compound  symmetry  case  functional  tensile surface stress averaged over directions [N/m]
La₂Pt₃Al₄Si₂(130) slab  Cmmm  La-terminated, with Al beneath  DFT-r2SCAN  0.5
Sn₅TeSe₄(312̄) slab  C2/m  Sn₅TeSe₄-terminated, with Sn₅TeSe₄ beneath  r2SCAN+rVV10  -0.4